At the DFT-PBEsol level, tetragonal Ba₃Sc₂Cu₂O₅S₂ [#139] (-1% biaxial strain in the (110) plane) shows a mean electron mass of 0.46 electron masses.
According to AM05, orthorhombic InPbI₃ [#63] has a mean electron mass of 0.33 electron masses.
At the HSE06+D3(BJ) level, triclinic C₂₂H₁₂N₂O₂S [#2] (remark: doubtful) shows a mean electron mass of 4.89 electron masses.
According to DFT-PBEsol, rhombohedral Ag₃GeF₇ [#160] (+1.5% uniaxial strain along [11-20]) has a mean electron mass of 0.44 electron masses.
According to rMS-RPBEl, BaPb2Te3 [P-3m1] (-1% biaxial strain in the (0001) plane) has a mean electron mass of 0.20 electron masses.
According to rMGGAC, fcc Ar [#225] (at 4 GPa) has a mean electron mass of 0.51 electron masses. In experiments on Ar (solid, Fm-3m) at ambient pressure, the electron mass is 0.45 m_e (from Wannier series of CH3I impurity, impurity exciton spectra).
According to r2SCAN+rVV10, monoclinic C₄H₄N₆S₂ [#15] (at 4 GPa) (remark: doubtful) has a mean electron mass of 3.28 electron masses.
At the DFT (LDA) level, BaSrTi2O6 [R3m] shows a mean electron mass of 0.75 electron masses.